Relaxed structures from a DFT study of P on As's site at the perfect screw dislocation in GaAs (F-43m)

They can include metastable forms and reference structures, such as a clean host or a free molecule. Learned potentials proposed many of the starting structures, and made any amorphous part.

The defect in the dipole's cell (As287Ga288P, charge -2), relaxed in r2SCAN:
576
Lattice="21.2493 -19.6576 2.0034 20.655 19.6576 -2.0062 0 0 16.0337" pbc="T T T"
Ga 30.108 10.226 -0.967
As 13.843 9.352 -0.758
As 27.779 9.454 -0.757
Ga 13.841 6.899 -0.684
As 25.474 6.171 -0.566
Ga 16.159 10.182 -0.599
Ga 23.129 10.258 -0.569
As 16.157 12.633 -0.562
Ga 25.43 13.56 -0.593
As 18.514 6.121 -0.509
Ga 20.827 6.961 -0.491
As 20.814 9.417 -0.531
As 23.117 12.716 -0.506
Ga 18.463 13.477 -0.47
Ga 18.544 3.668 -0.366
As 18.441 15.93 -0.322
Ga 20.736 16.785 -0.29
Ga 40.711 0.398 0.029
As 20.655 19.235 -0.025
Ga 33.727 0.258 0.068
Ga 5.784 0.487 0.114
Ga 14.121 -2.956 0.379
Ga 28.026 -2.798 0.436
As 5.685 2.927 0.385
Ga 30.095 0.445 0.506
Ga 35.959 3.599 0.461
Ga 8 3.704 0.617
As 11.852 -3.883 0.692
As 33.669 2.727 0.661
As 8.009 6.169 0.727
As 30.418 -6.919 0.818
Ga 11.81 -6.3 0.775
Ga 31.289 6.942 0.91
As 10.339 9.41 0.97
As 31.291 9.406 0.988
As 9.459 -6.972 1.122
Ga 10.33 6.951 1.054
Ga 32.73 -6.116 1.193
As 28.942 6.244 1.218
Ga 12.673 10.179 1.204
As 32.716 -3.648 1.252
As 12.727 2.786 1.325
Ga 28.972 3.813 1.28
Ga 26.618 10.28 1.286
As 15.021 6.088 1.365
Ga 24.31 6.992 1.443
As 17.33 9.374 1.422
As 24.299 9.451 1.419
As 26.616 12.744 1.362
Ga 14.991 13.443 1.436
Ga 7.039 -2.766 1.529
Ga 15.033 3.632 1.514
As 21.995 6.152 1.521
Ga 17.337 6.92 1.472
Ga 19.642 10.215 1.474
As 19.631 12.669 1.526
Ga 21.938 13.514 1.523
As 4.739 -3.637 1.586
Ga 35.038 -2.928 1.606
As 26.673 2.902 1.58
As 10.71 -0.566 1.659
As 19.712 2.848 1.674
Ga 22.019 3.695 1.657
As 21.903 15.967 1.683
Ga 12.945 0.371 1.914
Ga 26.628 0.427 1.883
As 17.5 -0.454 2.016
As 34.978 -0.489 2.017
As 24.349 -0.395 1.974
Ga 2.275 0.44 2.008
Ga 19.795 0.4 1.956
As 6.955 -0.33 2.097
Ga 37.261 0.371 2.052
As 19.999 -16.808 2.301
Ga 22.299 -15.953 2.312
As 22.201 -3.691 2.277
Ga 17.571 -2.906 2.267
Ga 24.508 -2.836 2.307
As 22.281 -13.498 2.446
As 19.924 -6.988 2.438
Ga 22.236 -6.143 2.436
As 15.269 -3.753 2.401
As 37.177 2.816 2.408
Ga 4.528 3.734 2.407
Ga 17.618 -12.748 2.501
Ga 24.592 -12.657 2.515
As 17.618 -10.287 2.547
As 24.595 -10.199 2.541
Ga 19.931 -9.445 2.491
Ga 15.278 -6.208 2.539
As 15.307 -13.588 2.606
As 26.917 -6.895 2.592
As 29.274 -3.607 2.585
Ga 10.61 -2.913 2.612
Ga 26.91 -9.348 2.669
As 9.173 3.015 2.719
Ga 12.963 -9.482 2.764
As 12.968 -7.029 2.776
Ga 29.251 -6.073 2.763
Ga 32.481 3.641 2.76
As 32.473 6.109 2.855
Ga 29.979 0.642 3.005
Ga 30.113 10.247 3.042
Ga 9.073 0.611 3.066
As 11.524 6.11 3.128
As 33.93 -7.033 3.19
Ga 8.289 -6.1 3.19
Ga 11.523 3.645 3.224
Ga 31.59 -2.887 3.306
As 30.123 3.052 3.281
Ga 13.847 6.911 3.328
Ga 27.779 7.022 3.263
As 13.842 9.364 3.254
As 27.78 9.476 3.266
As 8.314 -3.627 3.363
As 25.468 6.186 3.444
Ga 16.16 10.182 3.412
Ga 23.126 10.251 3.44
Ga 25.428 13.55 3.409
As 18.507 6.11 3.501
Ga 20.821 6.953 3.516
As 20.812 9.41 3.478
As 16.157 12.634 3.451
As 23.116 12.708 3.501
Ga 18.464 13.477 3.541
As 36.237 -3.767 3.581
As 16.218 2.811 3.581
Ga 18.532 3.654 3.645
Ga 25.492 3.727 3.56
Ga 38.529 -2.911 3.707
Ga 3.544 -2.831 3.651
As 23.182 2.888 3.682
As 18.44 15.931 3.693
Ga 20.734 16.788 3.724
As 27.871 -0.328 3.91
Ga 23.225 0.437 3.949
As 38.484 -0.461 3.988
As 3.384 -0.392 3.995
As 20.949 -0.426 3.984
Ga 16.264 0.372 3.961
Ga 40.762 0.399 4.026
As 20.65 19.236 4.014
As 13.934 -0.481 4.066
Ga 5.65 0.442 4.077
Ga 33.903 0.356 4.103
As 23.476 -16.769 4.292
Ga 18.823 -15.999 4.343
As 18.735 -3.728 4.286
Ga 21.036 -2.875 4.25
As 31.655 -0.562 4.317
Ga 18.761 -6.182 4.436
As 25.696 -3.635 4.376
Ga 14.078 -2.926 4.387
Ga 28.006 -2.764 4.434
As 5.706 2.91 4.396
As 18.801 -13.541 4.483
As 25.76 -13.47 4.526
Ga 21.11 -12.696 4.461
As 21.105 -10.239 4.497
Ga 23.42 -9.396 4.529
As 16.452 -7.022 4.529
As 23.413 -6.94 4.466
Ga 35.982 3.624 4.475
Ga 16.455 -9.478 4.568
Ga 25.73 -6.092 4.551
Ga 14.141 -12.764 4.654
Ga 28.074 -12.647 4.693
As 14.145 -10.309 4.72
As 28.078 -10.196 4.696
As 11.744 -3.661 4.678
As 33.679 2.782 4.664
Ga 7.994 3.837 4.677
As 30.417 -6.962 4.832
Ga 11.759 -6.147 4.776
As 7.986 6.257 4.751
Ga 30.407 -9.413 4.923
Ga 31.281 6.943 4.919
As 10.341 9.412 4.982
As 31.287 9.406 4.993
As 9.451 -6.944 5.139
Ga 10.334 6.959 5.061
Ga 32.771 -6.285 5.183
As 32.809 -3.87 5.237
As 28.944 6.208 5.238
Ga 12.675 10.171 5.234
Ga 28.941 3.754 5.337
Ga 26.605 10.293 5.299
As 12.72 2.737 5.366
As 15.014 6.073 5.378
As 17.328 9.369 5.432
As 24.294 9.449 5.43
As 26.6 12.745 5.377
Ga 7.059 -2.807 5.505
Ga 15.03 3.61 5.535
As 21.989 6.154 5.531
Ga 17.333 6.912 5.483
Ga 24.302 6.991 5.456
Ga 19.643 10.212 5.484
As 19.635 12.669 5.535
Ga 14.988 13.44 5.45
Ga 21.945 13.516 5.532
As 4.747 -3.653 5.587
Ga 35.078 -2.961 5.596
As 26.635 2.926 5.583
Ga 9.038 0.56 5.674
As 19.71 2.849 5.682
Ga 22.016 3.699 5.666
As 21.915 15.972 5.69
Ga 19.777 0.398 5.939
Ga 26.685 0.475 5.86
As 17.494 -0.462 5.966
As 35.126 -0.517 5.986
As 6.83 -0.385 6.029
As 24.39 -0.38 5.976
Ga 37.368 0.363 6.043
Ga 12.851 0.332 6.132
Ga 2.281 0.438 6.061
As 20.008 -16.81 6.31
Ga 22.306 -15.96 6.318
As 22.203 -3.685 6.291
Ga 17.561 -2.91 6.264
Ga 24.507 -2.824 6.323
Ga 22.237 -6.139 6.448
As 15.261 -3.761 6.383
As 37.19 2.803 6.41
Ga 4.526 3.732 6.392
As 22.285 -13.504 6.454
Ga 17.625 -12.738 6.512
Ga 24.595 -12.66 6.525
As 24.589 -10.207 6.549
Ga 19.934 -9.44 6.503
As 19.925 -6.984 6.452
Ga 15.277 -6.215 6.535
As 15.314 -13.571 6.624
As 17.621 -10.279 6.561
As 26.901 -6.926 6.594
As 29.223 -3.654 6.564
Ga 12.96 -9.482 6.74
Ga 26.908 -9.38 6.672
As 12.959 -7.025 6.723
As 9.168 2.874 6.652
Ga 29.226 -6.107 6.763
Ga 10.609 -3.013 6.827
Ga 32.432 3.628 6.792
As 31.635 -0.584 6.9
As 32.457 6.1 6.861
Ga 31.57 -3.016 7.123
As 10.695 -0.587 7.083
As 11.508 6.108 7.135
Ga 30.108 10.235 7.054
As 33.928 -7.048 7.239
Ga 8.269 -6.106 7.212
Ga 11.479 3.647 7.202
As 30.101 2.911 7.287
Ga 13.84 6.898 7.34
Ga 27.768 7.036 7.258
As 13.841 9.351 7.272
As 27.773 9.481 7.268
As 8.272 -3.648 7.405
Ga 16.158 10.179 7.421
Ga 25.432 13.558 7.429
As 18.515 6.12 7.513
As 25.465 6.185 7.454
Ga 20.828 6.961 7.531
As 20.815 9.417 7.49
Ga 23.129 10.258 7.452
As 16.155 12.631 7.461
As 23.118 12.716 7.515
Ga 18.462 13.475 7.548
As 36.228 -3.769 7.605
As 16.244 2.816 7.6
Ga 25.487 3.726 7.596
Ga 38.519 -2.914 7.722
Ga 3.56 -2.825 7.656
As 23.176 2.887 7.692
Ga 18.546 3.668 7.657
As 18.438 15.927 7.701
Ga 20.733 16.783 7.729
As 27.738 -0.404 7.92
Ga 33.782 0.296 7.918
Ga 23.212 0.434 7.942
As 38.448 -0.47 8.039
As 3.486 -0.382 8.017
As 20.918 -0.422 7.988
Ga 16.43 0.38 7.969
As 20.65 19.231 8.005
As 14.187 -0.503 8.056
Ga 40.723 0.395 8.055
Ga 5.787 0.486 8.135
Ga 29.932 0.597 8.19
As 23.471 -16.768 8.308
As 18.722 -3.722 8.294
Ga 21.026 -2.871 8.26
Ga 18.829 -15.998 8.351
Ga 18.751 -6.178 8.446
As 25.687 -3.659 8.38
Ga 14.123 -2.954 8.398
As 5.686 2.926 8.405
As 18.804 -13.543 8.49
As 25.761 -13.471 8.539
Ga 21.112 -12.7 8.467
As 21.105 -10.245 8.506
Ga 23.417 -9.403 8.539
As 16.439 -7.017 8.539
As 23.407 -6.95 8.475
Ga 28.005 -2.822 8.467
Ga 35.958 3.591 8.469
Ga 16.444 -9.476 8.579
Ga 25.722 -6.109 8.558
As 33.653 2.721 8.644
Ga 8.001 3.704 8.636
Ga 14.125 -12.754 8.666
Ga 28.068 -12.628 8.738
As 14.123 -10.287 8.728
As 28.074 -10.182 8.722
As 11.854 -3.88 8.711
As 8.009 6.17 8.747
As 30.403 -6.955 8.837
Ga 11.812 -6.297 8.794
Ga 30.409 -9.408 8.934
Ga 31.288 6.945 8.935
As 10.336 9.413 8.993
As 31.291 9.408 9.006
As 9.46 -6.965 9.141
Ga 10.33 6.954 9.075
Ga 32.727 -6.185 9.179
As 32.731 -3.739 9.207
As 28.939 6.255 9.23
Ga 12.664 10.2 9.229
As 12.727 2.788 9.345
Ga 28.961 3.828 9.306
Ga 26.619 10.281 9.319
As 15.019 6.093 9.389
As 17.327 9.378 9.443
As 24.299 9.453 9.442
As 26.617 12.744 9.388
Ga 14.975 13.46 9.447
Ga 7.04 -2.766 9.549
Ga 15.033 3.636 9.536
As 21.996 6.152 9.544
Ga 17.336 6.923 9.492
Ga 24.31 6.994 9.469
Ga 19.64 10.217 9.494
As 19.627 12.671 9.547
Ga 21.935 13.514 9.543
As 4.741 -3.639 9.608
Ga 35.03 -2.93 9.591
As 26.667 2.9 9.581
As 10.712 -0.565 9.677
As 19.716 2.848 9.698
Ga 22.023 3.695 9.685
As 21.899 15.967 9.704
Ga 12.946 0.373 9.933
Ga 26.616 0.426 9.906
As 17.502 -0.454 10.041
As 34.868 -0.503 9.979
As 24.338 -0.397 9.986
Ga 37.182 0.348 10.04
Ga 2.271 0.438 10.032
Ga 19.798 0.4 9.989
As 6.957 -0.33 10.117
As 19.999 -16.812 10.325
Ga 22.299 -15.956 10.333
As 22.201 -3.692 10.296
Ga 17.572 -2.906 10.289
Ga 24.508 -2.837 10.332
As 15.27 -3.753 10.42
As 37.146 2.795 10.426
Ga 4.528 3.736 10.427
As 22.278 -13.502 10.466
Ga 17.615 -12.753 10.517
Ga 24.588 -12.661 10.534
Ga 19.929 -9.448 10.509
As 19.922 -6.991 10.456
Ga 22.233 -6.144 10.456
As 15.301 -13.595 10.62
As 17.616 -10.291 10.564
As 24.589 -10.206 10.559
As 26.905 -6.909 10.606
Ga 15.279 -6.208 10.558
As 29.262 -3.636 10.563
Ga 10.612 -2.912 10.63
Ga 26.901 -9.357 10.686
Ga 30.136 0.572 10.682
As 9.174 3.018 10.737
Ga 12.965 -9.482 10.784
As 12.969 -7.029 10.794
Ga 29.232 -6.082 10.773
Ga 32.465 3.619 10.791
As 32.475 6.091 10.867
Ga 9.075 0.613 11.085
As 11.523 6.116 11.148
Ga 30.115 10.239 11.065
As 33.908 -7.008 11.224
Ga 8.29 -6.099 11.211
Ga 31.588 -2.824 11.155
As 30.13 2.962 11.236
Ga 11.523 3.65 11.243
Ga 13.843 6.927 11.349
Ga 27.794 6.993 11.3
As 13.833 9.386 11.279
As 27.787 9.456 11.292
As 8.316 -3.627 11.383
Ga 16.154 10.197 11.428
Ga 25.426 13.551 11.43
As 18.507 6.111 11.519
As 25.475 6.179 11.464
Ga 20.821 6.955 11.536
As 20.811 9.411 11.496
Ga 23.125 10.251 11.461
As 16.143 12.65 11.466
As 23.114 12.708 11.52
As 36.207 -3.751 11.596
As 16.22 2.81 11.599
Ga 25.511 3.719 11.58
Ga 18.452 13.487 11.557
Ga 38.503 -2.906 11.72
Ga 3.541 -2.832 11.671
As 23.198 2.883 11.704
Ga 18.534 3.655 11.665
As 18.421 15.941 11.708
Ga 20.719 16.79 11.74
As 27.969 -0.302 11.842
As 38.42 -0.459 11.994
As 3.384 -0.393 12.015
As 20.972 -0.424 12.013
Ga 16.264 0.371 11.982
Ga 23.261 0.431 11.986
Ga 40.714 0.395 12.037
As 20.63 19.239 12.02
As 13.934 -0.482 12.085
Ga 33.702 0.251 12.12
Ga 5.65 0.444 12.096
As 31.476 -0.67 12.186
As 23.475 -16.77 12.312
As 18.74 -3.729 12.306
Ga 21.043 -2.874 12.273
Ga 18.799 -16.012 12.359
As 25.726 -3.624 12.385
Ga 14.078 -2.927 12.405
Ga 28.046 -2.728 12.424
As 5.707 2.913 12.413
As 18.791 -13.551 12.5
As 25.761 -13.468 12.544
Ga 21.102 -12.701 12.479
As 21.103 -10.243 12.516
Ga 23.419 -9.394 12.547
As 16.453 -7.025 12.547
As 23.418 -6.937 12.483
Ga 18.762 -6.183 12.455
Ga 35.93 3.59 12.498
Ga 16.453 -9.482 12.586
Ga 25.736 -6.08 12.567
Ga 14.138 -12.774 12.673
Ga 28.075 -12.639 12.712
As 14.144 -10.317 12.737
As 28.081 -10.187 12.713
As 11.745 -3.663 12.696
As 33.636 2.72 12.689
Ga 7.995 3.842 12.694
As 30.418 -6.934 12.847
Ga 11.759 -6.15 12.794
As 7.988 6.264 12.768
Ga 30.406 -9.386 12.941
Ga 31.288 6.916 12.942
As 10.34 9.431 12.998
As 31.288 9.386 13.011
Ga 10.334 6.974 13.079
As 9.452 -6.95 13.158
Ga 32.756 -6.185 13.214
As 32.751 -3.768 13.234
As 28.973 6.121 13.253
Ga 12.665 10.214 13.256
Ga 26.609 10.284 13.317
As 12.719 2.737 13.382
Ga 29.001 3.631 13.378
As 15.014 6.075 13.39
As 17.326 9.375 13.444
As 24.296 9.444 13.447
As 26.601 12.739 13.394
Ga 7.059 -2.807 13.522
Ga 15.029 3.611 13.549
As 21.992 6.152 13.548
Ga 17.331 6.917 13.497
Ga 24.307 6.984 13.475
Ga 19.64 10.217 13.499
As 19.631 12.674 13.548
Ga 14.979 13.462 13.471
Ga 21.941 13.52 13.547
As 4.746 -3.653 13.606
Ga 35.032 -2.931 13.613
As 26.662 2.907 13.601
Ga 9.038 0.561 13.691
As 19.716 2.847 13.699
Ga 22.025 3.696 13.682
As 21.911 15.976 13.702
Ga 26.813 0.46 13.855
As 17.501 -0.463 13.983
As 35.02 -0.502 14.033
As 6.831 -0.385 14.045
As 24.478 -0.378 14
Ga 19.786 0.397 13.958
Ga 12.848 0.331 14.148
Ga 37.276 0.346 14.056
Ga 2.267 0.44 14.072
As 19.992 -16.812 14.326
Ga 22.294 -15.961 14.334
As 22.221 -3.681 14.308
Ga 17.563 -2.911 14.281
Ga 24.534 -2.823 14.334
As 15.263 -3.763 14.399
As 37.167 2.794 14.428
Ga 4.524 3.735 14.406
As 22.283 -13.503 14.471
Ga 17.609 -12.751 14.53
Ga 24.595 -12.654 14.541
Ga 19.93 -9.443 14.521
As 19.929 -6.985 14.469
Ga 22.243 -6.137 14.465
As 15.299 -13.595 14.642
As 17.617 -10.288 14.578
As 24.596 -10.197 14.566
As 26.924 -6.898 14.609
Ga 15.276 -6.218 14.552
As 29.279 -3.576 14.575
Ga 26.917 -9.357 14.687
As 12.959 -7.032 14.741
As 9.169 2.876 14.668
Ga 12.958 -9.491 14.758
Ga 29.249 -6.037 14.774
Ga 10.608 -3.015 14.843
Ga 32.419 3.58 14.83
As 32.457 6.068 14.886
As 10.693 -0.588 15.099
As 11.508 6.11 15.148
Ga 8.268 -6.109 15.229
Ga 31.61 -2.774 15.168
P 31.731 -0.454 15.236
Ga 11.479 3.648 15.216
As 33.91 -6.995 15.266
Ga 27.788 6.999 15.259
As 8.271 -3.65 15.421
As 30.127 2.784 15.384
As 36.208 -3.749 15.622
As 16.243 2.814 15.611
Ga 25.503 3.71 15.612
Ga 38.501 -2.905 15.744
Ga 3.557 -2.822 15.67
As 23.187 2.883 15.706
Ga 23.248 0.429 15.945
As 38.432 -0.458 16.04
As 3.482 -0.379 16.025
As 20.942 -0.421 15.999
As 27.851 -0.38 15.992
Ga 16.427 0.378 15.98
As 14.185 -0.505 16.07
As 23.468 -16.765 16.321
As 18.727 -3.722 16.309
Ga 21.033 -2.87 16.271
Ga 18.807 -16.004 16.367
As 25.708 -3.653 16.402
As 18.799 -13.546 16.506
Ga 21.107 -12.701 16.483
As 21.106 -10.245 16.522
As 23.416 -6.946 16.492
Ga 18.752 -6.178 16.461
As 25.764 -13.466 16.554
Ga 16.441 -9.479 16.595
Ga 23.42 -9.399 16.554
As 16.439 -7.019 16.555
Ga 25.733 -6.102 16.572
Ga 14.117 -12.766 16.685
As 14.121 -10.295 16.746
As 28.081 -10.168 16.737
Ga 28.071 -12.617 16.753
Ga 30.413 -9.381 16.951
